Computed values

| Formula | Case | Method | Remark | Ionization potential [eV] |
|---|---|---|---|---|
| GeSb2SeTe3 | sheet, uniaxial strain of -1% parallel to the shortest primitive vector | PBE0@PBE | doubtful: the step to a band edge, which was taken from another method's bands, may not hold here | 6.37 |
| GeSb2Se4 | sheet, under an in-plane biaxial strain of +1.6% | r²SCAN+rVV10 | doubtful | 5.07 |
| GeSe | sheet, on the lattice of GeS | DFT-PBEsol | - | 3.64 |
| MoSSe | sheet | DFT-PBE | doubtful | 5.15 |
| ordered Sn0.5Ge0.5Se | sheet, uniaxial strain of +3.2% in the sheet plane, transverse to the shortest primitive vector, no Poisson relaxation | DFT-HSE06 | doubtful | 4.52 |
| SnSSe | sheet, +1.5% in-plane uniaxial strain perpendicular to the shortest lattice vector | HSE06@PBE | doubtful | 6.89 |
| ordered W0.5Mo0.5S2 | sheet, under an in-plane biaxial strain of +1% | HSE06@PBE | - | 5.99 |
| ordered CuGaS0.5Se1.5 | sheet | DFT-PBE | doubtful | 5.20 |